Calculated properties

Q: What does HSE06 give for AlSc6Mg5 (space group Cmmm)?
A: The density of electronic states g(E) within roughly 0.4 eV on either side of the Fermi level is 0.702 states/eV per atom.

Task: estimate the r²SCAN+rVV10 result for a neutral platinum-on-nickel antisite (next to 4 Co, 4 Ni and 4 Pt) in Ni3Pt2Co3 (space group P-4m2) (relative to the pure elements, supercell of 32 atoms) (remark: doubtful: it includes the strain energy of another functional's geometry).
Answer: E_form -0.11 eV

Q: What does r2SCAN give for a neutral Pt-on-Ru antisite in HfRuPtSi2 (space group I-4m2) (45-atom cell, from the pure elements)?
A: The E_form is 0.22 eV.

Task: estimate the r2SCAN result for the (100) surface of HoSF (space group P4/nmm) (3.7 Å film).
Answer: largest local magnetic moment (spin contribution) 3.923 μ_B

Q: What does LDA give for Rh substituting for Hf in HfO2 (space group P42/nmc) (1 in 8) (remark: doubtful)?
A: The theoretical largest energy gap near the Fermi level is 1.400 eV.
In experiments on HfO2 (phase not stated), the band gap is 5.6 eV (approximate, gate dielectric).

Q: What does PBEsol give for a neutral missing indium atom in InPd2Pt (space group P4/mmm) (relative to the pure elements, supercell of 32 atoms)?
A: The E_form is 3.53 eV.

Q: What does PBEsol give for the (1 0 1) surface plane of CuPt3Co2 (space group P4/mmm) (slab thickness = 7.8 Å)?
A: The E_vac − EF is 4.90 eV.

Q: What does HSE06 give for LaInPo2 (space group Amm2)?
A: The cell parameter a is 4.758 Å, the lattice constant b is 4.540 Å, the lattice parameter c is 12.33 Å, the calculated density is 8.373 g/cm^3, the average nearest-neighbor distance is 3.138 Å and the minimum atomic pair distance r_min is 2.949 Å.

Task: estimate the HSE06 result for the (1 0 0) surface plane of SnCu2S3 (space group Cmc2_1) (slab thickness = 17.0 Å).
Answer: theoretical bandgap energy 1.08 eV

Task: estimate the PBEsol result for Sr substituting for Mg in Mg2RuH4 (space group Cmcm) (1 in 16).
Answer: energy of substitution 0.25 eV

Task: estimate the r²SCAN+D4 result for a neutral gallium-on-indium antisite (site 2 of 4) in Ga2In4P5As (space group Pm) (24-atom supercell).
Answer: theoretical largest energy gap near the Fermi level 0.864 eV and theoretical energy gap between occupied and unoccupied states 0.864 eV

Q: What does HSE06 give for the (0 1 0) surface plane of InLa2Ge (space group Amm2) (slab thickness = 4.6 Å) (remark: doubtful: it includes the strain energy of another functional's geometry)?
A: The E_surf is 1.03 J m-2.

Task: estimate the TASK result for the (1 0 0) surface plane of CaSrSb (space group I4/mmm) (slab thickness = 9.7 Å).
Answer: CBM depth below vacuum 1.77 eV

Q: What does SCAN+rVV10 give for a substitutional oxygen impurity at the nitrogen site (site 2 of 8) in Al7InN8 (space group Pm) (site fraction 1/16) (remark: doubtful: it includes the strain energy of another functional's geometry)?
A: The energy of substitution is -0.05 eV.

Task: estimate the vdW-DF-cx result for a freestanding sheet of GaNi5Se2 (space group I4/mmm) (1-layer).
Answer: density of electronic states g(E) within roughly 0.2 eV on either side of the Fermi level 0.498 states/eV per atom

Task: estimate the r2SCAN result for As substituting for S (site 3 of 4) in HgZn3S4 (space group Pm) (1 in 16).
Answer: cell parameter a 6.450 Å, lattice constant b 3.871 Å, lattice parameter c 6.789 Å, mean distance between the dopant and its 4 nearest neighbours 2.401 Å and volumetric strain based on volume per atom 0.726 %

Q: What does r2SCAN give for HfZrO (space group P3m1)?
A: The formation energy is -1.94 eV/atom.

Task: estimate the PET-OMAD-S (machine-learned potential) result for a neutral barium-on-calcium antisite in CaBa3 (space group P4/mmm) (Ca-rich environment, 32 atoms per supercell).
Answer: E_form -0.05 eV

Task: estimate the HSE06 result for Co2YSi2 (space group I4/mmm).
Answer: density of electronic states g(E) within roughly 0.4 eV on either side of the Fermi level 0.238 states/eV per atom

Task: estimate the HSE06 result for the (11-20) surface plane of ScNa2O6I (space group R-3) (slab thickness = 8.2 Å).
Answer: theoretical bandgap energy 2.53 eV

Q: What does PBEsol+D3 give for MgHg2Zn2Te5 (space group I-4m2) (remark: doubtful: it includes the strain energy of another functional's geometry)?
A: The formation energy is -0.23 eV/atom.

Q: What does PBEsol give for Be4Sn4P6BiSb (space group P1) (remark: doubtful: it relaxed to a cell whose proportions differ from the given one's by over 8%)?
A: The B0 is 69 GPa.

Task: estimate the PBEsol result for the (1 1 0) surface plane of Heusler InNi2Mg (slab thickness = 4.3 Å).
Answer: density of electronic states g(E) within roughly 0.2 eV on either side of the Fermi level 0.610 states/eV per atom

Q: What does rVV10 give for a neutral missing tantalum atom in Ru3Ta (space group P6_3/mmc) (Ru-rich environment, 24 atoms per supercell)?
A: The E_form is 2.89 eV.

Q: What does PBEsol give for a neutral missing manganese atom in ZnNi2Mn (space group P4/mmm) (32-atom supercell) (remark: doubtful: it relaxed to a cell whose proportions differ from the given one's by over 8%)?
A: The density of electronic states g(E) within roughly 0.4 eV on either side of the Fermi level is 0.472 states/eV per atom, the spin polarization around the Fermi energy is -2.15 %, the total magnetization of the cell is 32.87 μ_B and the largest local magnetic moment (spin contribution) is 3.471 μ_B.

Task: estimate the HSE06 result for a substitutional tin impurity at the phosphorus site (next to 2 Al and 2 B) in Al3BP3As (space group Pmm2) (site fraction 1/12).
Answer: energy of substitution 2.08 eV

Q: What does r2SCAN give for AgBC4PN3 (space group R3m)?
A: The B0 is 36 GPa.

Q: What does HSEsol+SOC give for GaLa3Si (space group P2_1/m)?
A: The theoretical bandgap energy is 0.00 eV.

Task: estimate the PBEsol+SOC result for the (100) surface of CaPdGa2Ge (space group I4mm) (6.2 Å film) (remark: doubtful: it includes the strain energy of another functional's geometry).
Answer: E_surf 1.04 J m-2

Task: estimate the r2SCAN result for the (11-20) surface of Ti3NbC2N2 (space group R3m) (4.6 Å film).
Answer: average nearest-neighbor distance 2.060 Å, height difference between the highest and lowest nuclei in the film 3.188 Å and minimum atomic pair distance r_min 2.005 Å

Q: What does HSE06 give for TiTaCo2Al4 (space group P4mm)?
A: The density of electronic states g(E) within roughly 0.4 eV on either side of the Fermi level is 0.412 states/eV per atom.

Task: estimate the HSE06 result for a neutral copper-on-silver antisite in Cu6AgIr (space group P4/mmm) (relative to the pure elements, supercell of 32 atoms) (remark: doubtful: it includes the strain energy of another functional's geometry).
Answer: E_form -0.25 eV